ordered W<sub>0.75</sub>Mo<sub>0.25</sub>O<sub>3</sub> (P4), -3% biaxial strain in the (001) plane, other dimensions held / GGA-PBE / mean nearest-neighbour distance 1.816 Å / longest W–X distance (X = first-shell neighbor) 1.899 Å
Nb2WMoS8 (P-6m2), +1% uniaxial strain along [11-20], other dimensions held / rev-vdW-DF2 / mean nearest-neighbour distance 2.443 Å / shortest Mo–neighbor distance in the first coordination shell 2.425 Å / longest Mo–X distance (X = first-shell neighbor) 2.432 Å
NiPtCoMn (Pmm2), +1% biaxial strain in the (100) plane, other dimensions held / GGA-PBEsol / mean nearest-neighbour distance 2.496 Å / shortest Ni–neighbor distance in the first coordination shell 2.530 Å / longest Ni–X distance (X = first-shell neighbor) 2.689 Å
cubic BaF<sub>2</sub>, -0.8% uniaxial strain along [111] / GGA-PBE (remark: doubtful) / mean nearest-neighbour distance 2.687 Å / shortest Ba–neighbor distance in the first coordination shell 2.687 Å / longest Ba–X distance (X = first-shell neighbor) 2.703 Å
ordered KCl<sub>0.5</sub>Br<sub>0.5</sub> (C2/m), +6.75% shear strain between [100] and [010] / GGA-PBEsol / mean nearest-neighbour distance 3.083 Å / shortest K–neighbor distance in the first coordination shell 3.043 Å / longest K–X distance (X = first-shell neighbor) 3.353 Å
Ti<sub>3</sub>O (P312), +2% biaxial strain in the (0001) plane, other dimensions held / GGA-PBEsol / mean nearest-neighbour distance 2.107 Å / shortest Ti–neighbor distance in the first coordination shell 2.105 Å / longest Ti–X distance (X = first-shell neighbor) 2.113 Å
Nb<sub>2</sub>Ti<sub>2</sub>ZrN<sub>5</sub> (R3m), -3.6% uniaxial strain along [0001], other dimensions held / r2SCAN meta-GGA / mean nearest-neighbour distance 2.152 Å / shortest Zr–neighbor distance in the first coordination shell 2.224 Å / longest Zr–X distance (X = first-shell neighbor) 2.226 Å
CdZnSSe (R3m), on the lattice of HgZnSSe / GGA-PBEsol / mean nearest-neighbour distance 2.438 Å / avg. NN distance at the Cd site (4 neighbors) 2.555 Å
AlYO<sub>3</sub> (R3c), on the lattice of ScAlO3 / GGA-PBEsol / mean nearest-neighbour distance 1.916 Å / avg. NN distance at the Y site (6 neighbors) 2.328 Å
ZrHf<sub>6</sub>N<sub>7</sub> (C2/m), +2.4% biaxial strain in the (001) plane, other dimensions held / r2SCAN meta-GGA / mean nearest-neighbour distance 2.260 Å / shortest Hf–neighbor distance in the first coordination shell 2.231 Å / longest Hf–X distance (X = first-shell neighbor) 2.322 Å
MoReTe4 (Cm), +1.5% shear strain between [010] and [100] / PBE+D3(BJ) / mean nearest-neighbour distance 2.684 Å / shortest Re–neighbor distance in the first coordination shell 2.650 Å / longest Re–X distance (X = first-shell neighbor) 3.392 Å
PbLi<sub>2</sub>O<sub>3</sub> (Cmc2<sub>1</sub>), on the lattice of Li2GeO3 / GGA-PBEsol / mean nearest-neighbour distance 1.859 Å / avg. NN distance at the Pb site (4 neighbors) 2.068 Å